Simulation summary

Fe$_6$GaMn (space group P$\bar{6}$m2), Au$_{\mathrm{Fe}}$ (site 2 of 2), 1/18 substitution by PBEsol (remark: doubtful) -> N(E) within ~0.4 eV of E$_F$ 1.008 states/eV per atom, spin polarization near E$_F$ -3.75 %, cell spin magnetic moment 19.84 Bohr magnetons, largest local spin magnetic moment μ$_{spin}$ 2.737 Bohr magnetons
(10$\bar{1}$1)-oriented Cl$_6$Mn$_2$Pb surface (space group P$\bar{3}$1m), d$_{slab}$ = 12.4 Å by r2SCAN -> magnetization M 1.1 μ_B/atom
AlY$_4$Zn (space group P4/mmm) by PBEsol -> N(E) within ~0.2 eV of E$_F$ 1.194 states/eV per atom
(1 0 0)-oriented As$_2$BGa$_2$Sb surface (space group Imm2), d$_{slab}$ = 9.7 Å by BLYP (remark: doubtful: it includes the strain energy of another functional's geometry) -> surface energy γ 0.4 J m-2